DFT results

Q: What does r²SCAN give for interstitial O near the interface of HfSiO4 on Si(001) (0.5 Å into the Si from interface 2, the lower (001) face of Si against HfSiO4, bonded to 3 Si at charge +2, bonded to 2 Si at charge -2) (remark: one site in one model; its rebonding leaves an atom further out short of a bond; not converged with the cell's size; its depth differs with its charge; the same calculation in HSE06 missed its lab check)?
A: The effective correlation energy U (charge 0) is 5.92 eV.

Q: What does TASK give for interstitial O near the interface of SiO2 on 4H-SiC(11-20) (0.6 Å into the amorphous SiO2 from interface 1, bonded to 2 Si at charge +2, bonded to 2 Si at charge -2) (remark: one site in one model; its rebonding leaves an atom further out short of a bond; the defect moves or rebonds away from this site; not converged with the cell's size; its depth differs with its charge; the same calculation in HSE06 missed its lab check)?
A: The effective correlation energy U (charge -1) is -0.57 eV.

Q: What does TASK give for Ge on Hf's site near the interface of monoclinic HfO2(001) on amorphous SiO2 (0.5 Å from interface 2 on the m-HfO<sub>2</sub> side, 7-fold O-coordinated site) (remark: one site in one model; the same calculation in HSE06 missed its lab check)?
A: The effective correlation energy U (charge -1) is -0.75 eV.